Task: estimate the r²SCAN+U result for NH4FeMo2O8 (Pnma).
Answer: hole mass (along c) 1.7 m_e, hole mass (along a) 6.9 m_e and hole mass (along b) 26 m_e

Task: estimate the r²SCAN+rVV10 result for CsInNpBr6 (P312, no. 149).
Answer: hole mass (in the ab plane) 10 m_e and hole mass (along c) 9.1 m_e

Task: estimate the DFT (r2SCAN) result for FrPuO4 (P4/mmm, no. 123).
Answer: hole mass (in the ab plane) 3.9 m_e and hole mass (along c) 1.7 m_e

Task: estimate the r²SCAN+U result for Mg14CrVO16 (P4/mmm, no. 123).
Answer: hole mass (in the ab plane) 25 m_e

Task: estimate the r²SCAN+rVV10 result for Yb(O2)F2 (C2/m, no. 12).
Answer: hole mass (at 16° from the normal to the ab plane) 2.3 m_e, hole mass (along b) 8.9 m_e and hole mass (at 16° from a) 38 m_e

Q: What does DFT (r2SCAN) give for MgMnMo2N4 (P2/c)?
A: The hole mass (at 15° from the normal to the ab plane) is 0.82 m_e, the hole mass (at 15° from a) is 1.7 m_e and the hole mass (along b) is 2.2 m_e.

Task: estimate the DFT (r2SCAN) result for Ba4SrRu3O12 (P63mc, no. 186).
Answer: hole mass (in the ab plane) 5.1 m_e and hole mass (along c) 4.4 m_e

Q: What does DFT (r2SCAN) give for CsSc2F7 (Cmmm, no. 65)?
A: The hole mass (along b) is 2.5 m_e, the hole mass (along a) is 3.6 m_e and the hole mass (along c) is 6.7 m_e.

Task: estimate the DFT (r2SCAN) result for monoclinic Sr2SiO4.
Answer: hole mass (along b) 3.4 m_e, hole mass (at 20° from the normal to the bc plane) 4.5 m_e and hole mass (at 20° from c) 18 m_e

Task: estimate the DFT (r2SCAN) result for NaFeN (P21/c, no. 14).
Answer: hole mass (at 13° from c) 1.3 m_e, hole mass (along b) 1.8 m_e and hole mass (at 13° from the normal to the bc plane) 6.2 m_e

Q: What does DFT (r2SCAN) give for Sr2YVO6 (C2/m)?
A: The hole mass (along b) is 2.1 m_e, the hole mass (at 2° from c) is 2.2 m_e and the hole mass (at 2° from the normal to the bc plane) is 6.6 m_e.

Task: estimate the r²SCAN+rVV10 result for Li2Pb3USe6 (C2/m).
Answer: hole mass (at 12° from c) 0.53 m_e, hole mass (at 12° from the normal to the bc plane) 0.69 m_e and hole mass (along b) 0.98 m_e

Task: estimate the DFT (r2SCAN) result for BaRh2O4 (Pmmn, no. 59).
Answer: hole mass (along b) 6.2 m_e, hole mass (along a) 6.7 m_e and hole mass (along c) 10 m_e

Task: estimate the r²SCAN+rVV10 result for In2S3 (Imm2, no. 44).
Answer: hole mass (along a) 0.51 m_e, hole mass (along c) 2.7 m_e and hole mass (along b) 9.2 m_e

Q: What does DFT (r2SCAN) give for monoclinic RbTaO3?
A: The hole mass (along b) is 5.2 m_e, the hole mass (at 2° from c) is 17 m_e and the hole mass (at 2° from the normal to the bc plane) is 30 m_e.

Task: estimate the DFT (r2SCAN) result for NaBiP4O12 (P21/c).
Answer: hole mass (at 18° from the normal to the ab plane) 12 m_e, hole mass (along b) 12 m_e and hole mass (at 18° from a) 40 m_e

Q: What does r²SCAN+rVV10 give for Cs3Pr2YSe6 (C2/m, no. 12)?
A: The hole mass (along a) is 0.61 m_e, the hole mass (along b) is 0.61 m_e and the hole mass (normal to the ab plane) is 3.6 m_e.

Task: estimate the r²SCAN+rVV10 result for NH4CaBr3 (P21, no. 4).
Answer: hole mass (at 3° from a) 1.6 m_e, hole mass (along b) 2.8 m_e and hole mass (at 3° from the normal to the ab plane) 5.0 m_e

Task: estimate the r²SCAN+rVV10 result for Ra2CdAs2 (Cmc21, no. 36).
Answer: hole mass (along a) 0.21 m_e, hole mass (along b) 0.94 m_e and hole mass (along c) 1.3 m_e

Q: What does r²SCAN+rVV10 give for SrThP2S8 (P42/mbc)?
A: The hole mass (in the ab plane) is 3.0 m_e and the hole mass (along c) is 3.2 m_e.

Task: estimate the DFT (r2SCAN) result for Rb2Cr2O7 (C2/c, no. 15).
Answer: hole mass (along b) 21 m_e and hole mass (at 2° from the normal to the ab plane) 21 m_e

Q: What does DFT (r2SCAN) give for LaCuO3 (Ama2)?
A: The hole mass (along a) is 3.7 m_e, the hole mass (along b) is 6.6 m_e and the hole mass (along c) is 11 m_e.

Q: What does r²SCAN+U give for Na2CeNiF8 (P-1, no. 2)?
A: The hole mass (at 3° from [1−10]) is 3.3 m_e, the hole mass (at 4° from c) is 23 m_e and the hole mass (at 24° from [110]) is 32 m_e.

Q: What does r²SCAN+rVV10 give for AuRuF6 (C2/m, no. 12)?
A: The hole mass (at 8° from [10−1]) is 1.2 m_e, the hole mass (along b) is 3.1 m_e and the hole mass (at 20° from [101]) is 7.8 m_e.